Simulation summary

Ru(C6H6)(CHD)-based thermal ALD of Ru on a Ru(10-15) substrate with NH3 as the counter-reactant (doses: 10 Pa for 2 s then 100 Pa for 10 s, with 5 s purges, chd: 1,3-cyclohexadiene) was studied in a mean-field microkinetic model on r2SCAN+rVV10//rev-vdW-DF2 (worse than guessing on published processes) (remark: this model missed its lab check; every site acts as a step edge in the model; the precursor already loosens a ligand as it lands; the model has no sink for the precursor's carbon, so any that stays limits growth; no growth of Ru, with solid C favoured; that may be false, as this functional puts deposition too far uphill), where its net Ru loading per cycle at T = 100 °C equals 0.00 atoms/nm², its net Ru loading per cycle at T = 200 °C equals 0.00 atoms/nm², its net Ru loading per cycle at T = 300 °C equals 0.00 atoms/nm² and its net Ru loading per cycle at T = 400 °C equals 0.00 atoms/nm².

thermal ALD of RuSi on Ru/Si-terminated CsCl-type RuSi(110) from Ru(Me-amd)2(CO)2, then SiH3Cl (doses: 10 Pa for 2 s then 100 Pa for 10 s, with 5 s purges, Me-amd: N,N'-dimethylacetamidinate) was studied in a mean-field microkinetic model on RPBE//rev-vdW-DF2 (worse than guessing on published processes) (remark: this model missed its lab check; growth from the precursor alone may be false; the model has no sink for the precursor's carbon, so any that stays limits growth; saturation is unsure, as dense layers rebuild the surface; no growth of RuSi; that may be false, as this functional puts deposition too far uphill), where its net Ru loading per cycle at T = 400 °C equals 0.00 atoms/nm² and its net Si loading per cycle at T = 400 °C equals 0.00 atoms/nm².